HSE06 on r2SCAN geometries predicts that an O atom (bonded to 1 Ga and 2 Zn; 2.72 Å from the defect) at interstitial H (charge -1; as H on metal; nearest metals Zn at 1.7 Å, Zn at 1.7 Å, In at 2.6 Å, Ga at 3.3 Å and Zn at 3.3 Å) in amorphous InGaZnO4 (a-InGaZnO4) (remark: such values missed their lab check; a learned potential made the glass; usually not the lowest form at this charge) has a ¹⁷O quadrupole coupling C_Q (eQV_zz/h) of 5.32 MHz.

PBEsol ΔSCF on r2SCAN+rVV10 geometries predicts that a surface N atom (bonded to H and 2 Hf, and to Si of the adsorbate; level with the adsorbate-free surface's top heavy atom) beside the adsorbed product of the step N-H* + SiMe3(NMe2) → N-SiMe3* + HNMe2 on aminated monoclinic HfO2(001) with 3.8 × 10¹⁴ cm⁻² bridging NH2 and 3.8 × 10¹⁴ cm⁻² bridging OH (θ = 0.95 nm⁻²) (remark: its lab check passed, but had no case like this; the surface is metastable, as it has a lower form; the product may have lower forms) has a binding energy E_b of the nitrogen 1s level with respect to the vacuum level of the surface without adsorbates (calibrated to one measured line) of 401.42 eV.

DFT-PBEsol predicts that rhenium on a lattice site in Si (q = -1) (remark: from a small supercell, whose images affect the defect strongly) has a distance between Re and its 4 nearest Si neighbours of 2.33 Å and a harmonic rhenium–silicon stretch constant for the 4 closest silicon atoms of 12.6 eV/Å².

DFT-HSE06 gives aluminum-site phosphorus in aluminum nitride AlN (charge +1, spin 1/2, about Cs symmetry, nucleus: N with 1 P at 1.75 Å and 3 Al at 1.93 to 1.98 Å, 1.75 Å from the atom with the most spin, mean of 2 alike) (remark: this charge is never the stable one) a ¹⁴N isotropic hyperfine coupling constant of 55.8 MHz, a ¹⁴N anisotropic hyperfine constant b (A∥ = a + 2b) of 4.49 MHz, a ¹⁴N nuclear quadrupole coupling constant of 2.24 MHz, a quadrupolar asymmetry parameter η_Q of 0.24, a spin density integrated over the atom's Voronoi cell of 0.110 electrons and an atomic s spin population ρ_s (PAW sphere) of 0.018 electrons.

ωB97M-V//r2SCAN+rVV10 predicts that the reaction AlCl2* + F* + HCl(g) → AlCl3* + HF(g) at a top Al atom (originally bonded to 2 O and 2 F) on amorphous Al2O3 (7.2 F nm⁻²) (simulation cell with a 1.11 nm² cross-section parallel to the surface) (remark: not checked against measurements; a state may be metastable; one patch of a glass that a learned potential made; the surface is metastable, as it has a lower form) has a reaction energy of ligand uptake of 1.11 eV.

scalar-relativistic ωB97M-V gives an isolated pair of neutral Cs and Pt atoms (lowest electronic state found, head-on collision, by centre-of-mass energy) (remark: not checked against measurements) a minimum internuclear distance at a collision energy of 300 eV of 1.031 Å, a minimum internuclear distance at a collision energy of 1000 eV of 0.775 Å and a minimum internuclear distance at a collision energy of 3000 eV of 0.570 Å.

rev-vdW-DF2 gives Sn in place of one Ru atom 2.3 Å below the stepped Ru(10-15) surface a Sn z-coordinate relative to the top atoms of the clean slab (positive towards vacuum) of -2.30 Å, a distance of Sn from the ideal lattice position of 0.04 Å, a distance between Sn and the closest Ru atom of 2.66 Å, a Bader charge on Sn of 0.68 e and a maximum relaxation distance of any host atom of 0.17 Å.

DFT-r2SCAN gives Sn-doped polar orthorhombic (Pca2_1) ZrO2 with Sn on 3.12% of the cation sites and uncompensated vacancies on 3.12% of the O sites (stress-free, one Zr31SnO62 SQS, monodomain, 1 = long axis, 3 = polarization direction with fluorite as the nonpolar reference) (remark: not checked against measurements) an elastic stiffness constant C44 of 80 GPa, an elastic stiffness constant C55 of 75 GPa and an elastic stiffness constant C66 of 104 GPa.